Simulation summary

Calculations on tetragonal MnMoNb6(101) surface (space group I4/mmm, #139) (terminated by half a layer of Mn over Nb) with DFT-r2SCAN yield a work function Φ of 4.01 eV.